With rev-vdW-DF2//r²SCAN+rVV10, we obtain for the etch step (*O)3Si(OH) + HF(g) → (*O)2SiF(OH) + *OH (HF breaking the Si-O back bond) on OH-covered amorphous SiO2 (4.1 nm⁻²) (at one SiO₄ unit with initial-state Si–O distances of 1.60, 1.63, 1.64 and 1.64 Å, lateral cell area 1.45 nm²) (remark: r2SCAN+rVV10 missed its lab check on barriers; a higher saddle may lie on the way; one patch of a glass that a learned potential made; one site of one small amorphous model; the surface is metastable, as it has a lower form) an intrinsic barrier from the adsorbed state of 1.23 eV, a relative energy of the transition state, with the separated reactants as zero of 0.68 eV and a reverse reaction barrier of 1.76 eV.